r2SCAN+rVV10 predicts that In$_{2}$BiO$_{3}$F$_{3}$ in #57 has a shear modulus μ of 34 GPa and an elastic modulus of 91 GPa. HSEsol gives Cs20As4PoS15F8 in Cm a calculated band gap E$_{g}$ of 2.55 eV. r²SCAN gives Bi$_{4}$Ge$_{3}$O$_{12}$ (bismuth orthogermanate) in #220 a formation energy of -1.60 eV per atom. r²SCAN gives GaTiV2N2 in P63/mmc a degree of elongation of the equilibrium particle shape of 1.43, a flatness of the minimum-surface-energy crystal shape of 1, a fraction of the Wulff shape covered by the predominant {hkl} family of 51 %, a mean surface energy of the equilibrium morphology of 1.91 J/m2, an energy of formation for a particle 5 nanometres in size of -1.037 eV per atom and a sphericity of the Wulff shape of 0.91. r²SCAN gives Al$_{5}$Ti$_{2}$Ge in #65 a calculated band gap E$_{g}$ of 0.00 eV. RPBE gives a Bi$_{3}$RuLa$_{6}$Se$_{2}$(10$\bar{1}$) slab in #12 (remark: on (10−1), next to La and Ru) a dissociative chemisorption energy of N$_{2}$ with fragments on neighbouring sites at the RPBE level of -1.61 eV. r2SCAN+D4 gives TeSO$_{6}$ in #2 a volume per atom of 12.8 A^3/atom. r²SCAN gives MgZnHf2N4 in R3m a formation energy of -1.39 eV per atom. HSE gives Na$_{3}$PO$_{3}$S in #161 a calculated band gap E$_{g}$ of 5.46 eV. r²SCAN predicts that Li$_{3}$NaF$_{4}$ in #221 has a bulk elastic modulus of 68 GPa. r²SCAN predicts that MnFe14Ge in Cmmm has a total magnetic moment per atom of 2.46 μB per atom. r2SCAN+rVV10 gives NaGeSiN3 in P21 a shear modulus μ of 103 GPa and an elastic modulus of 260 GPa. r2SCAN+rVV10 gives N$_{2}$Se$_{2}$S$_{2}$CF$_{3}$O$_{3}$ in #14 a formation energy of -0.76 eV per atom. r2SCAN+rVV10 gives L12 Ni3Ge in Pm-3m a shear modulus μ of 102 GPa and an elastic modulus of 267 GPa. r²SCAN gives the neutral V$_{\mathrm{K}}$ defect in KCsSi$_{2}$ in #195 (under potassium-rich conditions) a defect formation energy of 1.33 eV. r²SCAN predicts that the (01$\bar{1}$2) face of Y$_{2}$O$_{3}$ (yttrium sesquioxide) in #167 (remark: on (01−12), nearest to O) has a r2SCAN E$_{act}$ for surface dissociation of H$_{2}$ (gas-phase initial state) of 0.13 eV, an activation barrier E$_{a}$ for H$_{2}$(ads) dissociation calculated with the r2SCAN functional of 0.29 eV and a DFT-r2SCAN transition-state energy for bond cleavage in H$_{2}$ of 0.13 eV.